## molybdenum disilicide, [3-31]-oriented step edge on the (110) face, C11b structure, unreconstructed, one layer high, from the vicinal (3 2 -3) surface with terraces 5.6 Å wide, for the Mo atom with 9 neighbours within 3.13 Å
PBEsol results
displacement u⊥ from the bulk lattice site (normal to the vicinal plane, positive outwards): -0.03 angstrom
average relative bond-length change Δd/d_bulk: -0.5 %
centre of the occupied d band (εd − EF): -2.60 eV

## Zr3Cu4Si6 (I4/mmm), cell and coordinates from the r²SCAN meta-GGA
r²SCAN + spin-orbit coupling + Boltzmann transport with a constant relaxation time results
remark: the same calculation in r2SCAN missed its lab check on Hall coefficients for a constant mean free path; so anisotropic that a polycrystal's value can lie far from the mean
low-field Hall coefficient R0 for H ∥ a at T = 295 K: 4.96 ×10⁻¹⁰ m³/C
ordinary weak-field Hall coefficient at 295 K with the field along the c axis (negative for electron-like carriers): 1.93 ×10⁻¹⁰ m³/C
ordinary ⟨RH⟩ (295 K, B → 0, orientation average): 3.95 ×10⁻¹⁰ m³/C

## bare Ru(0001) surface relative to the β-Si3N4(0001) surface with OH and NH densities of 6.0 and 6.0 nm⁻², initial uptake of tricarbonyl(trimethylenemethane)ruthenium after the inhibitor acetic acid (100 Pa; a full layer wherever it stays), partial pressure of the precursor: 10 Pa
transition-state theory on rev-vdW-DF2//r²SCAN+rVV10 (no better than guessing on published processes) results
remark: this method missed its lab check on sticking probabilities; first steps on ideal surfaces, not a film's selectivity; the limits are for a further step that takes 1 s or no time; the slab has a lower form; this approach missed its lab check on selectivity; uptake on Ru(0001) is rough; uptake on hydroxylated Si3N4 may be too low
lower-bound log₁₀ uptake-rate ratio, Ru(0001)/hydroxylated Si3N4, at 250 °C: -12.1
lower-bound log₁₀ uptake-rate ratio, Ru(0001)/hydroxylated Si3N4, at 350 °C: -10.2
upper limit of log10 of the uptake rate on Ru(0001) over that on hydroxylated Si3N4 at 250 °C: -9.6
upper limit of log10 of the uptake rate on Ru(0001) over that on hydroxylated Si3N4 at 350 °C: -7.2

## gaseous TiCpMe, name: (cyclopentadienyl)(methyl)titanium
ωB97M-V//ωB97X-D3(BJ) results
remark: not checked against measurements; a ground state's spin is unsure; more diffuse functions might bind the anion more
AEA: 0.14 eV
vertical detachment energy of the anion: 0.12 eV

## loss of one H atom from adsorbed CHOH to the surface, forming COH* and H*, on Si-terminated NbSi2(10-12)
optB88-vdW//rev-vdW-DF2 results
remark: not checked against measurements; the surface itself rearranges
reaction energy for separately adsorbed reactants and products: 0.03 eV

## gaseous WOBr2
PBE0-D3(BJ) results
remark: a ground state's spin is unsure
energy of the broken-symmetry singlet relative to the triplet: 17.2 kJ/mol

## a 7-layer stack of WS2 in AbA BcB CaC AbA BcB CaC AbA stacking, sites lettered from the bottom, anions in capitals
r²SCAN+rVV10 results
remark: not checked against measurements
atom-averaged electrostatic potential of layer 5 minus that of layer 4 (counting from the bottom): -55.4 mV
net electron transfer from layer 4 to the overlying layer 5: 1.70 ×10¹² cm⁻²
atom-averaged electrostatic potential of layer 6 minus that of layer 5 (counting from the bottom): -55.4 mV
net electron transfer from layer 5 to the overlying layer 6: 1.69 ×10¹² cm⁻²
atom-averaged electrostatic potential of layer 7 minus that of layer 6 (counting from the bottom): -60.5 mV
net electron transfer from layer 6 to the overlying layer 7: 1.75 ×10¹² cm⁻²

## clean (0001) surface of Ru, reaction Co(C5H5)(CO)* → Co(C5H5)* + CO* (further dissociation; following CoCp(CO)2 → Co(C5H5)(CO)* + CO*; the grafted Co is bonded to three Ru of the surface), cell cross-section 1.01 nm² parallel to the surface
transition-state theory on r²SCAN+rVV10 results
remark: not checked against measurements; a structure isn't fully relaxed
lg(k/s⁻¹) at 100 °C: 7.5
lg(k/s⁻¹) at 200 °C: 8.7
lg(k/s⁻¹) at 300 °C: 9.5
lg(k/s⁻¹) at 400 °C: 10.0